First-principles data

[DFT-PBEsol] KNa2SbSeS3 (space group Cm): softest optical mode frequency at q = 0 (negative if unstable) = 62.13 cm⁻¹, ⟨ε∞⟩ = 4.713, directionally averaged long-wavelength refractive index = 2.171
[DFT-PBEsol] NbMo2CN2 (space group Amm2): volume = 10.2 Å3/atom
[TM] Be1 Te4 Zn3 (space group P-43m, no. 215), (001)-plane biaxial strain: -3%: E_strain = 12.77 meV/atom, ⟨σ∥⟩ (tension positive) = -2.485 GPa
[r2SCAN+SOC] Al2 Mo3 W3 (space group P-4m2, no. 115): calculated bandgap energy = 0.00 eV
[mBEEF] H1 K3 Se1 (space group Pm-3m, no. 221): calculated lowest direct bandgap = 3.727 eV
[vdW-DF3-opt1] P4 W1 (space group C2/m, no. 12): ΔHf = -0.22 eV atom⁻¹
[HSE12] Fe1 Ru1 Si2 (space group P4/mmm, no. 123): electronic density of states near the Fermi level (within about 0.4 eV) = 0.084 states/eV per atom
[r2SCAN+D3(BJ)-ATM] strontium stannate (SrSnO3) (space group Cmcm, no. 63) (remark: doubtful: it includes the strain energy of another functional's geometry): ΔHf = -2.48 eV atom⁻¹
[PET-MAD-S 1.6+D3(BJ) (machine-learned potential)] H4 I1 N1 (space group P4/nmm, no. 129): volume = 13.1 Å3/atom
[MACE-MPA-0 (machine-learned potential)] Ge2 Ni1 Sr1 (space group R-3m, no. 166): ΔHf = -0.51 eV atom⁻¹
[DFT (r2SCAN)] Au1 Br1 Cl1 I1 Na4 (space group P2/m, no. 10): calculated lowest direct bandgap = 2.784 eV
[r2SCAN-L] Al3 Ga1 N4 (space group Amm2, no. 38), under uniaxial strain of -1% in the [100] direction: E_strain = 1.166 meV/atom, uniaxial tensile stress (negative in compression) = -3.337 GPa